Compound, Space group, System, Method, Density of states N(E) averaged over approximately E_F ± 0.2 eV [states/eV per atom]
Ti2HfMoC4, "C2/m, monoclinic", biaxially strained by +0.75% in the (001) plane, r2SCAN+D3(BJ)-ATM+SOC, 0.323